First-principles data

1. monoclinic BaZrAl4Si2Ge2 (P2/m, no. 10): RPBE (remark: doubtful: it includes the strain energy of another functional's geometry) formation energy referenced to the P2/m phases of BaZrAl4Ge4 and BaZrAl4Si4 9.111 meV/atom
2. monoclinic BaZrAl4Si3Ge (Pm, no. 6): vdW-DF-C09 formation energy referenced to the P2/m phases of BaZrAl4Ge4 and BaZrAl4Si4 2.795 meV/atom